DFT results

gray tin (Sn), substitutional Co dopant, substituted fraction x = 1/32 by HSE06 hybrid DFT -> maximum atom-resolved spin moment 2.293 Bohr magnetons
strontium platinum nickel antimonide (Sr2PtNi3Sb4) (P-4m2), neutral vacancy on the Sb sublattice (site 2 of 3), 30-atom host supercell by HSE06 hybrid DFT -> electronic density of states near the Fermi level (within about 0.4 eV) 0.419 states/eV per atom
SnZnO2 (Pm) by r2SCAN meta-GGA -> unit cell dimension a 4.759 angstrom, b lattice parameter 3.316 angstrom, lattice constant c 7.626 angstrom
Ti-Sn compound Ti3Sn (Pm-3m), vanadium incorporated on the Sn sublattice, substituted fraction x = 1/8 by optB86b-vdW (remark: doubtful: it includes the strain energy of another functional's geometry) -> substitutional energy 1.18 eV
Co2AgAl2 (R3m), neutral Co vacancy (next to 6 Al and 6 Co), 35-atom cell by r2SCAN meta-GGA -> mean outward displacement of first-shell atoms from the defect site 0.007 angstrom, largest atomic shift in the host crystal 0.219 angstrom
Cd2Hg2SSe3 (11-20) surface (P3m1), 6.4 Å thin film by MACE-MPA-0 (machine-learned potential) -> surface energy γ 0.19 J m-2
Mg2ZrPt3 (P-3m1) by WC -> electronic density of states near the Fermi level (within about 0.4 eV) 0.494 states/eV per atom
NbS2H, 2D sheet by HSEsol -> EA 4.07 eV